ordered CdTe0.75Se0.25 [P-43m]
functional: PET-MAD-S 1.6+D3(BJ) (machine-learned potential)
B0: 42 GPa

HfTiN2BrCl [Pm]
functional: SevenNet-0+D3(BJ) (machine-learned potential)
B0: 41 GPa